Computed values

Q: What does DFT-HSE06 give for O4Sr5(001) surface (I4/m) (slab thickness = 10.4 Å) (remark: doubtful: it includes the strain energy of another functional's geometry)?
A: The E_surf is 0.4 J/m2.

Task: estimate the SevenNet-0 (machine-learned potential) result for Co4Ir6MoRu (P-1).
Answer: cell volume per atom 13 Å^3/atom

Task: estimate the DFT-r2SCAN result for a Cd_Au center (5-fold site) in Au3In4La (P4/mmm) (sublattice concentration 1/12).
Answer: energy of substitution 0.7 eV

Q: What does DFT-PBEsol give for the (100) surface of CaPd2Zn2 (I4/mmm) (6.1 Å film)?
A: The vacuum work function is 3.9 eV.

Q: What does rev-vdW-DF2 give for Cl6CsHgTl(11-20) surface (P312) (slab thickness = 3.4 Å)?
A: The E_vac − E_VBM is 7.4 eV.

Task: estimate the PET-OMAD-S (machine-learned potential) result for AuCu2Pd5 (I4/mmm).
Answer: Hill-averaged shear modulus GH 49.34 GPa, Hill-averaged Young's modulus 135.5 GPa, stiffness matrix element C11 267.8 GPa, stiffness matrix element C12 105.5 GPa, stiffness matrix element C13 161.8 GPa and stiffness matrix element C33 211.4 GPa

Task: estimate the DFT-PBEsol result for AlCu2InTe4(100) surface (I-42m) (slab thickness = 6.1 Å).
Answer: E_surf 0.5 J/m2

Task: estimate the LAK result for AtPSr2 (R-3m).
Answer: cell volume per atom 37 Å^3/atom